Compound; Symmetry; Method; Remark; Bulk over shear modulus; Longitudinal sound speed [km/s]; Transverse sound speed [km/s]; Mean sound speed [km/s]; Debye temperature [K]; Minimum lattice thermal conductivity [W/(m K)]
YIrB; P-6m2; r2SCAN; metallic, and in good metals electrons carry most of the heat; 4.19; 4.58; 1.95; 2.20; 257; 0.72